Calculated properties

[GW (G0W0 from r2SCAN)] orthorhombic YScO3 (No. 74): calculated min. direct gap = 5.622 eV
[HSE06] Fe2Rh6AlGa3 (I4mm): net spin moment = 0.8 μB/atom
[PBEsol] tetragonal Ca4BiSeSI (No. 119) (remark: doubtful: the cell and its end members may not have kept one structure): mixing enthalpy with respect to I4/mmm Ca4BiSe2I and I4/mmm Ca4BiS2I = -1.826 meV/atom
[rSCAN] tetragonal MgCdS2 (No. 123): volume per atom = 19 Å3/atom
[AM05] orthorhombic V2Ag3Au5 (No. 38) (remark: doubtful: it includes the strain energy of another functional's geometry): E_form = 0.1 eV atom⁻¹
[PET-OMat-S (machine-learned potential)] Ga5PAsSb3 (R3m): elastic constant C44 = 27.60 GPa, Hill-averaged Poisson ratio = 0.247, theoretical Vickers hardness (Hv, empirical model) = 4.650 GPa, isotropic aggregate VP = 4.256 km s⁻¹, vt (polycrystal) = 2.467 km s⁻¹, θD from the mean sound velocity = 272.0 K
[r2SCAN] orthorhombic SrLaAuSTe2 (No. 63), -0.8% isotropic strain within the (001) plane (remark: without LO-TO splitting): highest optical phonon frequency at Γ = 230 cm⁻¹
[HSE06+BSE] rhombohedral SrNa6F8 (No. 148), constrained to the SrAg6F8 lattice (remark: doubtful: differences from other cells or methods may come from unequal k-meshes, smearings or other settings): EB of the lowest-lying direct exciton = 1.865 eV, energy of the lowest optically active exciton = 5.487 eV, n_BSE(589 nm) = 1.446
[PET-OMAD-S (machine-learned potential)] SiC3 (P31m): volume per atom = 8 Å3/atom
[HSE06] hexagonal HfCuGe (No. 194) (remark: without LO-TO splitting): highest optical phonon frequency at Γ = 275 cm⁻¹
[r2SCAN] tetragonal WRu3Al2 (No. 123): calculated band gap Eg = 0.0 eV
[SevenNet-0 (machine-learned potential)] ZrCuSi (P-6m2): Hill shear modulus = 44.68 GPa, VRH Young's modulus = 119.7 GPa, elastic constant C11 = 204.9 GPa, elastic constant C12 = 99.10 GPa, elastic constant C13 = 102.8 GPa, elastic constant C33 = 129.5 GPa